Calculated properties

| Crystal | Case | Theory | Remark | Zn 2p binding energy relative to the average for zinc in the defect-free film [eV] |
|---|---|---|---|---|
| indium zinc oxide (amorphous, 1 In per 5 Zn) | Zn atom (neighbours O at 1.81, 1.90 and 1.94 Å; nearest metal Zn at 2.70 Å; 2.26 Å from the defect) at interstitial H (charge +1; as a hydroxyl; nearest metals Zn at 2.3 Å, Zn at 2.4 Å, Zn at 2.6 Å, Zn at 2.7 Å and Zn at 2.8 Å) | HSE06 ΔSCF on r2SCAN geometries | not checked against measurements; a learned potential made the glass; includes a lasting rearrangement of the glass; without the cell's charged background, about 0.2 eV higher per unit of positive charge | 0.42 |
| gallium zinc oxide (amorphous, 1 Ga per 2 Zn) | Zn atom (neighbours O at 1.83, 1.88 and 1.94 Å; nearest metal Zn at 2.87 Å), pristine structure from quench run 4 | LAK ΔSCF on r2SCAN geometries | not checked against measurements; a learned potential made the glass | 0.33 |